DFT results

With PET-OMAD-S (machine-learned potential), we obtain for Cd₂Hg₂STe₃ (space group #8) a V/N of 31.9 Å3/atom.

With DFT-PBEsol, we obtain for a (110)-oriented surface of rock salt BiPu (8.9 Å film) (remark: not the ground state) a total magnetic moment per atom of 2.59 μB/atom.

With DFT (r2SCAN), we obtain for Ir₂NbRh (space group #123) a lattice parameter a of 3.896 Å and a unit-cell parameter c of 3.873 Å.

Calculations on a (10-10)-oriented surface of BaO₈RuV₂ (space group #164) (9.5 Å film) with HISS yield a total magnetic moment per atom of 0.17 μB/atom.

With DFT-PBEsol, we obtain for a (010)-oriented surface of AlAsGa₂Te₃ (space group #8) (8.2 Å film) an IP of 5.22 eV.

With r²SCAN+D3(BJ), we obtain for a neutral sulfur monovacancy (site 1 of 8) in Hf₂S₈TiZr (space group #156) (36-atom cell) (remark: doubtful: the moment doesn't fit the electron count, so bands are partly filled on this k-mesh) a total magnetization of the cell of 1.534 Bohr magnetons and a maximum site-projected spin moment of 0.279 Bohr magnetons.

Calculations on Al₄Ir₂NiRu (space group #99) with DFT-PBEsol yield a ΔEf of -0.82 eV atom⁻¹.

Calculations on a (001)-oriented surface of I₃RbZn (space group #12) (17.5 Å film) with DFT (LDA) yield an IP of 5.85 eV.

With DFT (r2SCAN), we obtain for a (10-10)-oriented surface of SiSn₂Sr₆ (space group #189) (22.4 Å film) a specific surface energy of 0.64 J/m2.

With MN12-SX, we obtain for Zn substituting for Pt in Pt2Si (space group I4/mmm) (12.5% Zn) a density of states within about 0.4 eV of the Fermi energy of 0.241 states/eV per atom.

With DFT-PBEsol, we obtain for a neutral germanium monovacancy in GeSn₂Te₄ (space group #2) (35-atom cell, from the pure elements) a defect formation energy of 0.42 eV.

With hybrid DFT (HSE06), we obtain for a (100)-oriented surface of BeP₂Sr₂ (space group #36) (7.9 Å film) a calculated smallest direct gap of 1.513 eV.

With r²SCAN+SOC, we obtain for a (110)-oriented surface of Mo₂TaTi (space group #99) (4.4 Å film) an electron work function of 4.49 eV.

With DFT (r2SCAN), we obtain for substitutional hafnium on the lutetium site in beta-Lu₂O₇Si₂ (1 in 6) a lattice parameter a of 6.774 Å, a unit-cell parameter b of 8.891 Å, a unit-cell parameter c of 4.653 Å, an average nearest-neighbor distance at the 6-coordinate dopant site of 2.179 Å and a ΔV_atom/V_atom of -0.767 %.

With DFT-PBEsol, we obtain for the (010) surface of NbW3Mo6 (space group P21/m) (6.7 Å film) a calculated energy gap of 0.00 eV.

With DFT-PBEsol, we obtain for Fe substituting for Si in diamond cubic Si (space group Fd-3m) (1 in 32) a calculated largest gap near EF of 0.366 eV and a calculated energy gap between occupied and unoccupied states of 0.366 eV. Measurements on Si (Fd-3m) find a band gap of 1.14 eV (undoped).